Calculated properties

β-Si3N4(0001) with 6.0 OH and 6.0 NH per nm², reaction Ru(tmm)(CO)3 → Ru(tmm)(CO)2* + CO (Ru(tmm)(CO)3 = tricarbonyl(trimethylenemethane)ruthenium) at a full inhibitor layer of bis(dimethylamino)dimethylsilane (bound by SiMe2(NMe2)2 + H* → SiC4H12N* + C2H7N; 2.0 per nm²), 1.50 nm² cell by r²SCAN+rVV10 (remark: not checked against measurements; from a constrained structure, not a true saddle; the slab has a lower form) -> transition-state energy (relative to the separated reactants) 3.19 eV, activation barrier (from the adsorbed state) 3.56 eV, shift of the transition-state energy by the inhibitor (inhibited less uninhibited surface, each at its best site) 2.05 eV
bare molybdenum(110), reaction GaMe3 → C3H8Ga* + H* (by C-H scission; GaMe3 = trimethylgallium) at a full inhibitor layer of aniline (bound by aniline → C6H6N* + ½ H2; 2.6 per nm²), 1.54 nm² of surface per supercell by r²SCAN+rVV10 (remark: not checked against measurements; the inhibitors move aside, over an unknown barrier) -> transition-state energy (relative to the separated reactants) 1.31 eV, activation barrier (from the adsorbed state) 2.02 eV, shift of the transition-state energy by the inhibitor (inhibited less uninhibited surface, each at its best site) 2.81 eV, reaction energy (from the separated reactants to the adsorbed products) -0.39 eV
amorphous SiO2 with 4.1 OH/nm², reaction [C4H7O2]* + MoCl5 → Cl* + [C4H7O2]MoCl4 at a full inhibitor layer of butanoic acid (bound by nPrCOOH + OH* → C4H7O2* + H2O; 3.4 per nm²), 1.45 nm² of surface per supercell by r²SCAN+rVV10 (remark: not checked against measurements; an unconfirmed saddle; one patch of a glass that a learned potential made; the slab has a lower form) -> transition-state energy (relative to the separated reactants) 0.63 eV, activation barrier (from the adsorbed state) 1.90 eV
TiN (100), bare, reaction Zr(NMe2)4 → C8H23N4Zr* + H* (by C-H scission, on the surface's metal atoms; Zr(NMe2)4 = tetrakis(dimethylamido)zirconium) at a full inhibitor layer of acetic acid (bound by AcOH → C2H3O2* + ½ H2; 5.6 per nm²), 1.78 nm² of surface per supercell by r²SCAN+rVV10 (remark: not checked against measurements; from a constrained structure, not a true saddle) -> transition-state energy (relative to the separated reactants) 2.51 eV, shift of the transition-state energy by the inhibitor (inhibited less uninhibited surface, each at its best site) 4.80 eV
amorphous TiO2 with 4.1 OH/nm², reaction O-H* + Ru(tmm)(CO)3 → O-Ru(CO)3(tmm·H)* (Ru(tmm)(CO)3 = tricarbonyl(trimethylenemethane)ruthenium) at a full inhibitor layer of ethanol (bound by EtOH + OH* → C2H5O* + H2O; 4.1 per nm²), less one molecule per cell,, 1.46 nm² of surface per supercell by optB88-vdW//r²SCAN+rVV10 (remark: not checked against measurements; one patch of a glass that a learned potential made) -> transition-state energy (relative to the separated reactants) 0.61 eV, activation barrier (from the adsorbed state) 1.41 eV, shift of the transition-state energy by the inhibitor (inhibited less uninhibited surface, each at its best site) 0.51 eV, reaction energy (from the separated reactants to the adsorbed products) -0.63 eV
bare tungsten(110), reaction Mo(CO)6 → Mo(CO)5* + CO* at a full inhibitor layer of methanesulfonic acid (bound by MeSO3H → CH3SO3* + ½ H2; 6.1 per nm²), 1.48 nm² of surface per supercell by optB88-vdW//r²SCAN+rVV10 (remark: not checked against measurements; from a constrained structure, not a true saddle) -> transition-state energy (relative to the separated reactants) 7.45 eV, activation barrier (from the adsorbed state) 7.92 eV, shift of the transition-state energy by the inhibitor (inhibited less uninhibited surface, each at its best site) 11.95 eV
model native oxide of W: a-WO3, 4.1 OH nm⁻², reaction [C2H3O2]* + Ru(EtCp)2 → EtCp* + [C2H3O2]Ru(EtCp) (Ru(EtCp)2 = bis(ethylcyclopentadienyl)ruthenium) at a full inhibitor layer of acetic acid (bound by AcOH + OH* → C2H3O2* + H2O; 3.4 per nm²), less one molecule per cell,, 1.46 nm² of surface per supercell by rev-vdW-DF2//r²SCAN+rVV10 (remark: not checked against measurements; a higher saddle may lie on the way; an inhibitor lifts off the surface, over an unknown barrier; from a constrained structure, not a true saddle; may be too low, as electrons probably enter the slab's coarsely sampled conduction band; one patch of a glass that a learned potential made) -> transition-state energy (relative to the separated reactants) 1.58 eV
a-SiOC (9 at.% C, H-free, Si42C10O64 supercell), reaction Si-O + H2O → Si-OH + H-O of one molecule with one Si-O bond, for cleavage of one 1.68 Å bond chosen for its low transition- and final-state energies, with attack on Si bound to 3 O and 1 C, the leaving O bridging 2 Si at 125° by PBE0-D3(BJ) on r²SCAN+rVV10 geometries (remark: barely checked against measurements; the glass is a bond-switching model; probably about 0.2 eV too low, to judge by coupled cluster on molecules) -> transition-state energy (relative to the free gas and the empty glass) -0.15 eV, activation barrier (from the molecule's lowest state beside the bond) 0.33 eV
Si44O66 model of amorphous SiOₓ with x = 1.5, reaction Si-Si + NH3 → Si-NH2 + H-Si of one molecule with one Si-Si bond, one typical site, d(Si–Si) = 2.29 Å, attacked Si bound to 2 O + 2 Si, leaving Si to 1 O + 3 Si, ∠(attacked–leaving–neighbor) = 101°, 104°, 110° by r²SCAN on r²SCAN+rVV10 geometries (remark: barely checked against measurements; the glass is a bond-switching model; other bonds change too; probably about 0.2 eV too low, to judge by coupled cluster on molecules) -> transition-state energy (relative to the free gas and the empty glass) 2.90 eV, activation barrier (from the molecule's lowest state beside the bond) 3.31 eV
hydrogenated amorphous silicon nitride (SiN:H) with 20% H (modelled as Si44N62H26), reaction Si-H + HBr → Si-Br + H2 of one molecule with one Si-H bond, at one 1.48 Å bond picked as typical, with the attacked Si bonded to 2 H and 2 N, and the leaving H to 1 Si by PBE0-D3(BJ) on r²SCAN+rVV10 geometries (remark: barely checked against measurements; the glass is a bond-switching model; other bonds change too; probably about 0.2 eV too low, to judge by coupled cluster on molecules) -> transition-state energy (relative to the free gas and the empty glass) 1.59 eV, activation barrier (from the molecule's lowest state beside the bond) 0.16 eV
amorphous HfO2 with 6.7 OH/nm², reaction O-H* + HfCl4 → O-HfCl3* + HCl at a full inhibitor layer of methanesulfonic acid (bound by MeSO3H + OH* → CH3SO3* + H2O; 4.2 per nm²), less one molecule per cell,, 1.19 nm² of surface per supercell by rev-vdW-DF2//r²SCAN+rVV10 (remark: not checked against measurements; one patch of a glass that a learned potential made; the reference layer relaxed to a lower form) -> transition-state energy (relative to the separated reactants) -0.24 eV, activation barrier (from the adsorbed state) 0.71 eV, shift of the transition-state energy by the inhibitor (inhibited less uninhibited surface, each at its best site) 1.08 eV, reaction energy (from the separated reactants to the separated products) -0.34 eV
non-crystalline Zn2SiO4, reaction Si-O + H2O → Si-OH + H-O of one molecule with one Si-O bond, scission of one typical 1.62 Å bond, first shell of attacked Si: 4 O, of departing O: 1 Si + 2 Zn, O-centered angles involving this bond 120° and 141° by r²SCAN on r²SCAN+rVV10 geometries (remark: barely checked against measurements; a learned potential made the glass; other bonds change too; probably about 0.2 eV too low, to judge by coupled cluster on molecules; the search is unsure in glasses with a metal; the highest of 2 saddles; the attacked bond doesn't fully break) -> transition-state energy (relative to the free gas and the empty glass) 0.92 eV